Calculated properties

At the DFT-r2SCAN level, K2Lu2HfO6 (C2/m) shows an E$_{form}$ of -3.23 eV atom⁻¹.
At the DFT-HSE06 level, B11C3N10 (P-6m2) shows a theoretical band gap of 1.61 eV.
At the r2SCAN+rVV10 level, Cl$_{6}$Na$_{3}$Sc (#193) shows a magnetic moment per atom of 0.00 Bohr magnetons per atom.
According to DFT-r2SCAN, Ac$_{2}$O$_{7}$Pd$_{2}$ (#227) has a mean atomic volume of 14.0 A^3/atom.